First-principles data

Compound, Case, Method, Calculated height of the onset of absorption above the band gap [eV], Spread of the onset of absorption between polarisations [eV], Absorption coefficient at 589 nm [per μm], Limiting solar efficiency of a film 500 nm thick [%], Refractive index at 589 nm, Birefringence at 589 nm
vacancy-ordered double perovskite Cs2PdI6, "gap: HSE06, wavelength: 589, thickness: 500", "an independent-particle absorption spectrum (r2SCAN, shifted to HSE06's gap)", 0.60, 0.00, 45.80, 14.1, 1.86, 0.000